compound & system & method & remark & NQCC C_Q for ¹⁷O [MHz] \\
\hline
amorphous InGaZnO4 (cooled at 3 K/ps) & O atom (bonded to 1 In and 2 Ga at 1.86 to 2.19 Å), defect-free, quenched sample 2 & HSE06 on r2SCAN geometries & such values missed their lab check; a learned potential made the glass & 5.97 \\